{"formula": "rhombohedral ordered Hg0.75Cd0.25O", "sg": "R-3m, No. 166", "xc": "r2SCAN+rVV10", "ΔEf [eV per atom]": -0.61}
{"formula": "cubic CCrMn2Nb3", "sg": "Fd-3m, No. 227", "xc": "DFT-r2SCAN", "ΔEf [eV per atom]": -0.23}
{"formula": "rhombohedral Po2SSb2", "sg": "R-3m, No. 166", "xc": "r2SCAN+rVV10", "ΔEf [eV per atom]": -0.12}
{"formula": "monoclinic AgNO4Rb2", "sg": "P2_1, No. 4", "xc": "DFT-r2SCAN", "ΔEf [eV per atom]": -0.92}
{"formula": "tetragonal Be3CoO", "sg": "P-4m2, No. 115", "xc": "DFT-r2SCAN", "ΔEf [eV per atom]": -1.01}
{"formula": "monoclinic HfO6Ti2", "sg": "C2/m, No. 12", "xc": "DFT-r2SCAN", "ΔEf [eV per atom]": -3.44}
{"formula": "tetragonal Ca4CoN4", "sg": "I4/m, No. 87", "xc": "DFT-r2SCAN", "ΔEf [eV per atom]": -0.67}
{"formula": "monoclinic CuFeMnO3", "sg": "P2_1/m, No. 11", "xc": "DFT-r2SCAN", "ΔEf [eV per atom]": -1.46}